- Pd₂BaP₂ [I4/mmm, #139], spin-orbit: if heavy: isotropic Eliashberg theory in r2SCAN superconducting temperature by isotropic Eliashberg theory 6.4 K
- PtSi₂S₆ [P-31m, #162], temperature: 300: r2SCAN+rVV10 lattice thermal conductivity in its best direction at 300 K by the Boltzmann equation in r2SCAN 38.77 W/(m K), mean lattice thermal conductivity with one isotope of each element at 300 K by the Boltzmann equation in r2SCAN 27.08 W/(m K), share of the heat-carrying phonons' scattering that is by four-phonon collisions at 300 K by the Boltzmann equation in r2SCAN 2.4 %, free path beyond which half of the heat is carried at 300 K by the Boltzmann equation in r2SCAN 115.3 nm, lattice thermal conductivity along a at 300 K by the Boltzmann equation in r2SCAN 38.77 W/(m K), lattice thermal conductivity along b at 300 K by the Boltzmann equation in r2SCAN 38.77 W/(m K)